At the DFT-HSE06 level, a neutral palladium antisite on the copper site (Pd$_\text{Cu}$) (next to 2 Cu and 10 Pd) in Cu$_{3}$Pd$_{13}$ (#38) (32-site supercell) shows an average DOS within approximately ±0.4 eV of the Fermi level of 1.009 states/eV per atom.
At the WC level, a neutral silver antisite on the gallium site (Ag$_\text{Ga}$) in GaAgMg$_{2}$Ba (#107) (25-site supercell) shows an average DOS within approximately ±0.4 eV of the Fermi level of 0.647 states/eV per atom.